Crystal	System	Theory	Remark	NQCC C_Q for ¹⁷O [MHz]	EFG asymmetry parameter η
amorphous InGaZnO4 of low density (5.53 g/cm³)	O atom (bonded to 1 In, 1 Ga and 1 Zn; to 2 In, 1 Ga and 1 Zn without the defect; 2.99 Å from the defect) at interstitial H (charge -1; as a hydroxyl; nearest metals Zn at 2.4 Å, Zn at 2.5 Å, Zn at 2.6 Å, In at 3.3 Å and Ga at 3.4 Å)	r²SCAN	such values missed their lab check; a learned potential made the glass; it may ionize in a larger cell; metals trap two of the electrons, and in HSE06 such forms are almost never as stable as charge +1; includes a lasting rearrangement of the glass	2.45	0.70